First-principles data

NiAl (R3̄m); DFT-LDA; average DOS within approximately ±0.4 eV of the Fermi level: 0.418 states/eV per atom